Computed values

Formula & Space group & Case & Method & Remark & Result \\
\hline
Pb$_{4}$Cu$_{2}$O$_{5}$ & C2/c & - & r²SCAN+U & - & formation energy -1.09 eV per atom \\
NaTl$_{2}$ScF$_{6}$ & Fm$\bar{3}$m & - & r2SCAN & - & magnetic moment 0.00 μB per atom \\
Fe$_{3}$Rh$_{2}$Ir$_{3}$ & P4/mmm & - & r2SCAN & the magnetic order is undecided & maximum local magnetic moment 3.06 μB; magnetic polarization J 0.00 T; unsigned degree of spin polarisation at E$_{F}$ 0.00 %; energy change from FM to the most stable non-FM ordering -3 meV per magnetic atom \\
ordered Mg$_{0.25}$Hg$_{0.75}$As$_{4}$ & P$\bar{1}$ & - & HSE06 & - & calculated smallest direct gap 0.80 eV \\
Nb4MoC5 & R-3m & (10-17) surface & r2SCAN & - & surface energy σ 1.72 J m-2 \\
ordered CdSe$_{0.5}$S$_{0.5}$(11$\bar{2}$0) slab & P3m1 & - & r2SCAN & - & surface energy σ 0.36 J m-2 \\
Sm3Ni6Sb5 & P-6 & - & r²SCAN+rVV10 & - & resistivity–mean free path product 30.5 10⁻¹⁶ Ω m²; ρλ figure of merit along the optimum axis 13.0 10⁻¹⁶ Ω m²; resistivity times electron mean free path along the axis where the product is largest 94.1 10⁻¹⁶ Ω m²; transport spin polarization (negative if minority spins dominate) 0.00 %; plasma frequency anisotropy ω$_{p}$,max/ω$_{p}$,mid 3.3 \\
ZrMo4Ge3 & I4/mcm & - & r2SCAN & - & volume 16.0 Å^3/atom \\